Computed values

Calculations on a (130) slab of Zr3GaN (Cmcm) with r²SCAN (remark: on (130), with the saddle 0.58 eV below the gas) yield a ΔE‡_diss from H2O(g) (r²SCAN) of 0.00 eV.